Calculated properties

Q: What does ωB97M-V//r2SCAN+rVV10 give for the reaction C3H9Si* + NH3 → C3H11NSi + H* at a full inhibitor layer of (dimethylamino)trimethylsilane (bound by SiMe3(NMe2) + H* → SiC3H9* + C2H7N; 0.7 per nm²) on methylated amorphous SiO₂ as a model for SiOCH, with 2.8 Si–CH₃ nm⁻² and 1.4 OH nm⁻² (1.45 nm² supercell) (remark: r2SCAN+rVV10 missed its lab check on layers' densities and losses; one patch of a glass that a learned potential made; the slab may have a lower form)?
A: The activation energy from the adsorbed state is 1.42 eV, the ΔE‡ relative to the separated reactants is 1.06 eV, the reaction energy with the products still adsorbed, referenced to the separated reactants is 0.21 eV, the E(separated products) − E(separated reactants) is 1.04 eV and the product desorption energy is 0.83 eV.

Q: What does RPBE//r2SCAN+rVV10 give for the etch step (*Si)3SiH + HF(g) → (*Si)2SiHF + *SiH (HF breaking the Si-Si back bond) on H-terminated Si(111) with one H per top-layer Si atom (1.15 nm² surface cell) (remark: r2SCAN+rVV10 missed its lab check on barriers)?
A: The activation barrier relative to the adsorbed state is 1.95 eV, the saddle-point energy relative to the separated reactants is 1.98 eV and the reverse barrier is 1.81 eV.